Computed values

At the r2SCAN+U level, monoclinic MnPtO4 in P2/c, no. 13 shows a density of 8.75 g/cm^3 and an energy above the convex hull of competing phases of 28 meV per atom.

At the r²SCAN level, tetragonal BaLaPd2O4 in P4/mmm, no. 123 shows a net magnetization of 0.00 Bohr magnetons per atom.

At the r²SCAN level, monoclinic Ca3Y2C10 in C2/m, no. 12 shows a density of 3.11 g/cm^3, a cohesive energy per atom of 6.27 eV atom⁻¹ and a DOS at E_F of 0.145 per eV per atom.

According to r2SCAN+rVV10, orthorhombic Cs3VTe3S in Pnma, no. 62 has a ΔH_f of -1.12 eV atom⁻¹.

According to r²SCAN, monoclinic Ag2Ge2Sb2Se5S in Pc, no. 7 has a shear modulus G of 15 GPa and a Young modulus of 37 GPa.

According to HSE06 with spin-orbit coupling where it matters, averaged at 300 K, over all directions, Ge3SiO8 in Cmmm (carriers: holes) has an average hole effective mass (HSE06) of 1.36 m_0.

At the r²SCAN level, tetragonal LiTiNbO5 in I4/m, no. 87 (remark: without LO-TO splitting) shows a highest optical phonon frequency at Γ of 1039 cm-1.

At the rev-vdW-DF2 level, orthorhombic PdRe2O8 in C2221, no. 20 shows a density of 5.79 g/cm^3 and an energy above the convex hull of competing phases of 34 meV per atom.